DFT results

According to HSE06, an undercoordinated Si site (three C neighbors, one dangling bond) to which F has been added near the boundary between SiO₂ and 4H-SiC(11̄00) (0.4 Å into the 4H-SiC from interface 2) (remark: one site in one model; a nearby site is lower; a lower state of another sort isn't counted; the site was built around H, so may be tight; a lower structure may be missing; not checked against measurements) has a binding energy (positive if bound) relative to a free F atom (charge 0 before and after) of 6.18 eV.

According to r²SCAN, C on O's site with added F near the interface of amorphous Al2O3 on amorphous InGaZnO4 (1.2 Å into the amorphous InGaZnO4 from interface 1) (remark: one site in one model; includes a wider rearrangement of the stack; not checked against measurements) has a binding energy (positive if bound) relative to a free F atom (charge +2 before and after) of 4.08 eV and a binding energy (positive if bound) relative to a free F atom (charge +1 before and after) of 3.91 eV.

According to HSE06, a Si dangling bond (backed by two O and one Ge) with added F near the interface of SiO2 on Ge(001) (1.1 angstroms inside the SiO₂ (amorphous) from interface 2) (remark: one site in one model; the site was built around H, so may be tight; a lower structure may be missing; not checked against measurements) has a binding energy (positive if bound) relative to a free F atom (Fermi level at the VBM of Ge) of 5.20 eV, a binding energy (positive if bound) relative to a free F atom (Fermi level at mid-gap of Ge) of 5.54 eV and a binding energy (positive if bound) relative to a free F atom (Fermi level at the CBM of Ge) of 5.87 eV.

According to HISS, V_O–F complex near the a-SiO₂/a-InGaZnO₄ interface, model 2 (2.1 angstroms inside the InGaZnO₄ (amorphous) from interface 2) (remark: one site in one model; a lower structure may be missing; not checked against measurements) has a binding energy (positive if bound) relative to a free F atom (Fermi level at the VBM of amorphous InGaZnO4) of 1.50 eV, a binding energy (positive if bound) relative to a free F atom (Fermi level at mid-gap of amorphous InGaZnO4) of 3.28 eV and a binding energy (positive if bound) relative to a free F atom (Fermi level at the CBM of amorphous InGaZnO4) of 5.06 eV.